Task: estimate the MACE-MPA-0 (machine-learned potential) result for a neutral O self-interstitial in SmC₃O₆H₃ (space group R3m, rhombohedral) (26-atom cell, from the pure elements) (remark: doubtful).
Answer: ΔEf -2.18 eV

Task: estimate the r²SCAN result for a neutral Zr vacancy (next to 2 Ge and 4 Si) in Zr3GeSi (space group C2/m) (30-atom cell).
Answer: DOS near EF (about ±0.4 eV) 0.683 states/eV per atom

Q: What does GGA-PBEsol give for TiMoN₂ (space group P6₃/mmc, hexagonal)?
A: The DOS near EF (about ±0.4 eV) is 0.401 states/eV per atom.

Q: What does r²SCAN give for BaZrP₂ (space group R3̄m, rhombohedral)?
A: The formation energy from the elements is -1.36 eV atom⁻¹.